{"compound": "hydroxylated wurtzite ZnO(0001) surface with 5.6 OH per nm² in bridge sites", "system": "surface Zn atom (bonded to 3 O; 1.5 Å below the adsorbate-free surface's top heavy atom) beside intact adsorbed Si2H6, coverage 0.92 per nm²", "method": "r2SCAN ΔSCF on r2SCAN+rVV10 geometries", "remark": "its lab check passed, but had no case like this; the slab has an unscreened polarization field; the slab's own field lowers the top's lines by roughly 0.2 eV against the substrate's; at best metastable, as a reacted form is lower; a bond of the surface opens", "ΔEB(Zn 2p3/2) relative to the substrate line [eV]": 0.49, "initial-state part of BE(Zn 2p3/2) − BE(substrate Zn 2p3/2) [eV]": 0.61}
{"compound": "amorphous InGaZnO4 with 6.9 OH per nm²", "system": "Zn atom (bonded to 3 O of the surface) of the adsorbed product of the step O-H* + O-ZnEt* → (O)2Zn* + C2H6 (earlier: ZnEt2 binds at O-H and loses Et as C2H6), coverage 0.86 per nm²", "method": "HSE06 ΔSCF on r2SCAN+rVV10 geometries", "remark": "not checked against measurements; one small patch, and a learned potential made the glass; the surface is metastable, as it has a lower form; the product may have lower forms", "Zn 2p3/2 binding-energy shift from the gas-phase ZnEt2 reference (Zn bonded to 2 C) [eV]": -0.95}